Simulation summary

Task: estimate the rev-vdW-DF2 result for the reaction Ru(CO)5* → Ru(CO)4* + CO* on Ru(0001) precovered with 3.8 CO per nm² (1.59 nm² cell) (remark: this method missed its lab check on clean surfaces' barriers; the saddle is mainly another motion than the bond's breaking).
Answer: transition-state energy referenced to the vapor-phase reactant -4.21 eV and ΔΔE_TS (covered − clean, each vs. gas phase) 0.30 eV